{"compound": "clean monoclinic HfO2(-111) slab", "system": "F atom (bonded to Hf of the surface) of reacted SF4 (split into F3S (on Hf and O) and F (on Hf)), coverage = 0.76/nm2", "method": "HSE06 ΔSCF on r²SCAN+rVV10 geometries", "remark": "not checked against measurements; other products may be lower", "F 1s binding energy shift with respect to the mean F bonded to S in the free SF4 molecule (4 atoms) [eV]": -4.66}
{"compound": "indium zinc oxide (amorphous, 1 In per 1 Zn)", "system": "H atom (neighbours Zn at 1.68 Å (which has 3 O), Zn at 1.73 Å (3 O), In at 2.42 Å (5 O); nearest O at 2.99 and 3.04 Å) at an O vacancy holding one H (charge +1; as H on metal; the missing O was bonded to 1 In and 2 Zn; nearest metals Zn at 1.7 Å, Zn at 1.9 Å, In at 2.2 Å, Zn at 3.3 Å and Zn at 3.5 Å)", "method": "LAK on r²SCAN geometries", "remark": "such values missed their lab check, which had only other elements; a learned potential made the glass", "NQCC C_Q for ²H [MHz]": 0.058, "EFG asymmetry parameter η": 0.56}